DFT results

Formula, Symmetry, Case, Functional, Remark, Result
amorphous In-Zn mixed oxide with a molar In-to-Zn ratio of 1:3, -, "O atom (bonded to 3 In and 1 Zn; 3.03 Å from the defect) at an O vacancy holding two H (charge 0; as two H on metals; the missing O was bonded to 1 In and 3 Zn; nearest metals Zn at 1.9 Å, Zn at 2.1 Å, Zn at 2.2 Å, In at 2.3 Å and Zn at 3.0 Å)", LAK on r²SCAN geometries, such values missed their lab check; a learned potential made the glass, ¹⁷O C_Q 1.60 MHz
unpassivated Mo(110) surface, -, "reaction WCl4* → WCl3* + Cl* (further dissociation; following WCl5 → WCl4* + Cl*; the grafted W is bonded to four Mo of the surface), cell cross-section 1.12 nm² parallel to the surface", RPBE//r²SCAN+rVV10, not checked against measurements, reaction barrier 0.23 eV
gaseous TaCl, -, name: tantalum monochloride, r²SCAN-D4//ωB97X-D3(BJ), a ground state's spin is unsure, electronic energy difference E(quintet) − E(triplet) -0.22 eV
OCH(O)NCHO on Cu(111), -, -, rev-vdW-DF2, -, sum of net atomic Bader charges over the adsorbate -1.63 e; Δφ on adsorption at 0.9 nm² per adsorbate -0.05 eV; highest-frequency harmonic mode of the adsorbate 2944 cm⁻¹
W, "Im-3m, No. 229", "In on W's site at the 1/2⟨111⟩ edge dislocation, Burgers vector b = 1/2⟨111⟩, ξ = ⟨112⟩, glide on (110), linear defect density of 1 per 7.7 Å", r²SCAN on PBEsol geometries, this method missed its lab check, dislocation binding energy E_b (E_b > 0 means attraction) 1.61 eV
Si3H8 on Si-terminated tetragonal MoSi2(112) in the presence of preadsorbed oxygen (12.1 × 10¹⁴ atoms/cm²), -, 1.24 nm² of surface per periodic cell, RPBE//rev-vdW-DF2, the same calculation in rev-vdW-DF2 missed its lab check on clean surfaces; the surface itself rearranges; the layer has a lower arrangement that the search missed; may include a further rebuilding of the surface, chemisorption or physisorption energy (negative if bound) 0.26 eV
phosphosilicate glass (PSG) with P:Si = 1:8 (Si32P4O74 model), -, "reaction Si-O + H2O → Si-OH + H-O of one molecule with one Si-O bond, at one 1.65 Å bond picked for a low product, with the attacked Si bonded to 4 O, and the leaving O to 1 P and 1 Si at an angle of 130° to the bond, in the product", r²SCAN+rVV10, the glass is a bond-switching model, d(Si–O) between the attacked and leaving atoms 3.85 angstrom; Si(attacked)–O(molecule) distance 1.63 angstrom; interatomic distance between the reacting molecule's O and the migrating H 1.54 angstrom; distance of the transferred hydrogen atom from the leaving oxygen atom 1.01 angstrom
pristine Mo(110) compared to a-SiO2 with a surface OH density of 4.1 per nm², -, "initial uptake of MoOCl4 after the inhibitor bis(dimethylamino)dimethylsilane (100 Pa; a full layer wherever it stays), 10 Pa precursor partial pressure", transition-state theory on r²SCAN+rVV10 (no better than guessing on published processes), "this method missed its lab check on sticking probabilities; first steps on ideal surfaces, not a film's selectivity; one patch of a glass that a learned potential made; the slab has a lower form; this approach missed its lab check on selectivity; uptake on Mo(110) is rough", log10 of the ratio of the uptake rate on Mo(110) to that on SiO2 at 250 °C 7.6